Computed values

crystal, case, theory, remark, energy of the initial state relative to the neutral site alone and HF in the gas [eV], energy of the transition state relative to the neutral site alone and HF in the gas [eV]
regular Hf-O bond near the interface of HfO2/nitrided SiO2 on Si(001), "1.1 Å into the amorphous SiO2 from interface 2, the first interface of SiO2 with HfO2, total charge 0, reaction: Hf-O + HF → Hf-F + H-O", r2SCAN+rVV10, one path at one site in one model; may include a change elsewhere in the stack; not checked against measurements, -0.56, 1.11